monoclinic ZrSn₃S₈ [P2/m, no. 10], atomically thin sheet, 1-layer-thick film / PBE+D3(BJ) / average distance from each atom to its closest neighbor: 2.569 Å / distance between the outermost atomic planes: 3.030 Å / a-axis length: 3.652 Å / length of lattice vector b: 12.71 Å
monoclinic ordered Hf₀.₅Zr₀.₅O₂(010) [P2₁/m, no. 11], 5.4 Å slab / DFT-PBE / average distance from each atom to its closest neighbor: 2.017 Å / distance between the top and bottom atomic planes of the slab: 5.093 Å / minimum atomic pair distance r_min: 1.926 Å
PdTaNbS6 [Cm], sheet, 2 layers / PBE+D3(BJ) / average distance from each atom to its closest neighbor: 2.405 Å / distance between the outermost atomic planes: 9.401 Å / average layer-to-layer distance: 5.734 Å
titanium dioxide(B) [C2/m, no. 12], (001)-oriented surface, 12.4 Å slab / DFT (LDA) / average distance from each atom to its closest neighbor: 1.836 Å / distance between the top and bottom atomic planes of the slab: 10.77 Å / minimum atomic pair distance r_min: 1.762 Å
rhombohedral CaZrSb₂(11-20) [R-3m, no. 166], 6.3 Å slab / DFT-PBE / average distance from each atom to its closest neighbor: 2.941 Å / distance between the top and bottom atomic planes of the slab: 4.661 Å / minimum atomic pair distance r_min: 2.865 Å
indium arsenide, (110)-oriented film, approximately 13 Å thick, with N on the outermost As sites / DFT-PBE / average distance from each atom to its closest neighbor: 2.432 Å / distance between the outermost atomic planes: 9.627 Å / nearest-neighbor distance between a substituted site and the rest of the film: 2.141 Å
tetragonal Fe₂CoNi(110) [P4/mmm, no. 123], 8.1 Å slab / DFT-PBEsol / average distance from each atom to its closest neighbor: 2.374 Å / distance between the top and bottom atomic planes of the slab: 6.289 Å / minimum atomic pair distance r_min: 2.351 Å
monoclinic HfZrTaS₆ [Cm, no. 8], atomically thin sheet, 2 layers thick / PBE+D3(BJ) / average distance from each atom to its closest neighbor: 2.500 Å / distance between the outermost atomic planes: 8.806 Å / average layer-to-layer distance: 5.776 Å